First-principles data

Formula	Functional	Remark	Reaction energy (each species adsorbed separately) [eV]
reaction Mo(C6H6)2* + O* → Mo(C6H6)* + cyclo[CH(O)CHCHCHCHCH]* on Mo(111)	optB88-vdW//rev-vdW-DF2	this method puts whole depositions too far uphill	-2.92
reaction Al(C2H5)2(Cp)* → Al(C2H5)2* + (Cp)* on Al/Cu-terminated θ-CuAl2(101)	RPBE//rev-vdW-DF2	this method puts whole depositions too far uphill	-0.18